Computed values

We ran r2SCAN shifted to the HSE06 gap on Rb3K2TlF6 in C2/m and found that its n∞ is 1.54, its optical permittivity ε_opt is 2.37, its index of refraction n for 589 nm light is 1.56, its long-wavelength Δn is 0.009, its birefringence at 589 nm is 0.012 and its Abbe number Vd is 42.

We ran r2SCAN shifted to the HSE06 gap on HoOCl in No. 129 and found that its n∞ is 1.98, its optical permittivity ε_opt is 3.90, its index of refraction n for 589 nm light is 2.01, its long-wavelength Δn is 0.042, its birefringence at 589 nm is 0.044 and its Abbe number Vd is 47.

We ran r2SCAN+rVV10 shifted to the HSE06 gap on Cs2ThBr8 in No. 12 and found that its n∞ is 1.81, its optical permittivity ε_opt is 3.26, its index of refraction n for 589 nm light is 1.88, its long-wavelength Δn is 0.403, its birefringence at 589 nm is 0.529 and its Abbe number Vd is 12.

When C15H17CuN5O in P21 is calculated with r2SCAN+rVV10 shifted to the HSE06 gap, the n∞ is 1.88, the optical permittivity ε_opt is 3.54, the index of refraction n for 589 nm light is 1.97, the long-wavelength Δn is 0.293, the birefringence at 589 nm is 0.350 and the Abbe number Vd is 11.